Simulation summary

transition-state theory on optB88-vdW//r²SCAN+rVV10 (no better than guessing on published processes) gives the initial uptake of PCl3 with no inhibitor on bare Ge(100) in the p(2×2) buckled-dimer reconstruction relative to OH-terminated amorphous SiO2 (4.1 groups/nm²) (precursor partial pressure 10 Pa) (remark: r2SCAN+rVV10 missed its lab check on sticking probabilities; first steps on ideal surfaces, not a film's selectivity; one patch of a glass that a learned potential made; the limits are for a further step that takes 1 s or no time; the slab has a lower form; this approach missed its lab check on selectivity; uptake on bare Ge may be too low) a lower limit of log10 of the uptake rate on bare Ge over that on SiO2 (400 °C) of 7.3, a lower limit of log10 of the uptake rate on bare Ge over that on SiO2 (500 °C) of 4.8, a lower limit of log10 of the uptake rate on bare Ge over that on SiO2 (600 °C) of 2.8, a upper limit of log10 of the uptake rate on bare Ge over that on SiO2 (400 °C) of 8.6, a upper limit of log10 of the uptake rate on bare Ge over that on SiO2 (500 °C) of 7.7 and a upper limit of log10 of the uptake rate on bare Ge over that on SiO2 (600 °C) of 6.8.